First-principles data

| Compound | Symmetry | Case | Theory | Remark | Result |
|---|---|---|---|---|---|
| 2H-WSe2 | - | oxygen-nitrogen pair (O_Se–N_Se), 2H polytype, at the measured lattice, charge -1, C3v symmetry, local vibrational mode: the 2nd highest of 5, 2-fold degenerate | r2SCAN | - | kinetic energy distribution (KED) fraction for the N atom in the defect 0.95 |
| cubic Y2O3 | Ia-3 | Zr on Y's site, on the Y site with 6 O neighbours at a mean 2.28 Å, net spin 1 μB at charge 0 and 0 μB at charge -1, in a metastable form at charge 0 | DD-r²SCAN | - | (0/-1) acceptor level above the valence band 6.08 eV; (0/-1) acceptor level below the conduction band 0.74 eV |
| aqueous cleavage of the Si-O bond of SiH(SiH3)2-OH (a cluster model of silicon) by acid hydrolysis with H3O⁺ | - | 3 extra explicit H2O, [etchant] = 1 M, associative pathway | ωB97M-V/SMD//B3LYP-D4 | this method missed its lab check; probably too high, as the hydronium must stay beside the bond | Gibbs free energy of activation ΔG‡ at 25 °C for the greatest climb from the reactants or any previously reached minimum 53.6 kJ/mol; log10 of the per-bond transition state theory rate in s⁻¹ at 25 °C in 1 M etchant 3.4; log_10 of the second-order transition-state theory rate constant per bond in M⁻¹ s⁻¹ (25 °C, dilute limit) 3.4 |
| amorphous indium-gallium oxide (2:1 In:Ga) | - | O atom (bonded to 3 In and 1 Ga; 3.67 Å from the defect) at an O vacancy (charge 0; the missing O was bonded to 1 In and 2 Ga; nearest metals In at 1.8 Å, Ga at 1.8 Å, Ga at 2.7 Å, Ga at 3.0 Å and In at 3.6 Å) | LAK on r²SCAN geometries | such values missed their lab check; a learned potential made the glass; the structure isn't a minimum in HSE06; it may ionize in a larger cell | ¹⁷O QCC (C_Q) -2.33 MHz |
| formation of [B(C6H5O7)(OH)]⁻ and 3 H2O from [B(OH)4]⁻ and C6H8O7 in water | - | ligand, in any protonation state: citrate | ωB97M-V/SMD//B3LYP-D4 with no outer waters | not checked against measurements, and ωB97M-V/SMD's mean absolute error on binding constants is 9.3 log units | common logarithm of the reaction equilibrium constant at 25 °C 15.1; ΔG° of reaction at 25 °C -86.3 kJ/mol |
| reaction Hf(MeCp)2N* → Hf(MeCp)2* + N* on Hf/N-terminated HfN(100) | - | - | harmonic transition-state theory on optB88-vdW//rev-vdW-DF2 | the same calculation in rev-vdW-DF2 missed its lab check on barriers; the barrier may be far too high, as the path may not begin at the reactant's lowest pose | log10 of the backward rate constant in site⁻¹ s⁻¹ at 300 °C and unit coverages 9.7 |
| amorphous SiO2 slab bearing 4.1 OH per square nanometer of surface | - | band of the Si-O stretch of OH bonded to Hf and Si (one mode per cell) at the reacting site after the step O-H* + HfCl4 → O-HfCl3* + HCl, A_cell = 1.5 nm² | PBEsol | one small patch, and a learned potential made the glass; the product may have lower forms | avg. bond length (stretching bonds) 1.688 angstrom |
| the reaction HfCl4(g) + SiCl4(g) + 4 H2(g) → HfSi(s) + 8 HCl(g) | - | - | optB88-vdW//rev-vdW-DF2 | this method missed its lab check, putting depositions too far uphill | reaction energy (electronic) 7.45 eV; ΔG_rxn (200 °C, each gas at 1 bar) 6.03 eV; ΔG_rxn (300 °C, each gas at 1 bar) 5.72 eV; ΔG_rxn (400 °C, each gas at 1 bar) 5.42 eV |
| wurtzite ZnO | P63mc | lithium-silver pair (Li_Zn–Ag_Zn), lowest-energy configuration for each charge state | DD-r²SCAN | not checked against measurements | (0/-1) acceptor level above the valence band 1.08 eV; dε(0/-1)/dP, referenced to the VBM -9 meV/GPa; pressure coefficient of the depth of the (0/-1) charge transition level below the conduction band edge 25 meV/GPa |
| In on Al's site near the interface of Al2O3 on As-terminated In0.5Ga0.5As(001) | - | 5.1 Å into the amorphous Al2O3 from interface 1, the upper As-terminated (001) face of In0.5Ga0.5As against Al2O3, at a site bonded to 5 O, Fermi level at the VBM of In0.5Ga0.5As, against tetragonal In and fcc Al | HSE06 | one site in one model; not converged with the cell's size; a hybrid's energy for a metal is a doubtful reference; not checked against measurements | formation energy of the 0 charge state 4.22 eV |
| loss of CH3 from adsorbed Al(CH3)3, giving Al(CH3)2* and CH3*, on Al-terminated Al3Ti(110) already carrying 3.6 CH3CH(CH3)O per nm² | - | lateral cell area: 1.4 nm² | harmonic transition-state theory on optB88-vdW//rev-vdW-DF2 | the same calculation in rev-vdW-DF2 missed its lab check on clean surfaces' barriers; an adsorbed state may be short-lived; the saddle has no imaginary mode on a rigid slab; the layer rearranges into a higher form than its reference, and a lower one may exist | log10(k1/s⁻¹), forward step, T = 200 °C 2.6; log10(k1/s⁻¹), forward step, T = 300 °C 3.8; log10(k1/s⁻¹), forward step, T = 400 °C 4.6 |
| amorphous indium-zinc oxide (1:2 In:Zn) | - | O vacancy holding one H (charge +1) | r2SCAN | not checked against measurements; a learned potential made the glass; with the core hole its sign may differ; some sites include a lasting rearrangement of the glass | O 1s initial-state core-level shift, 1σ across 21 sites, per-site mean over O within 4 Å of the defect, relative to the same atoms without the defect 0.09 eV |